{"formula": "monolayer of WSe2", "case": "one impact of a neutral 5 eV H atom, incident along the normal, aimed at a point 0.1 Å from the highest W atom, on a line that passes 1.84 Å from Se at the top and 1.87 Å from Se at the top, slab at 0 K", "xc": "r²SCAN molecular dynamics", "remark": "not checked against measurements; one trajectory, not a mean", "exit angle of the reflected H (from the normal) [degrees]": 10, "scattering angle of the reflected H (from its incident direction) [degrees]": 170}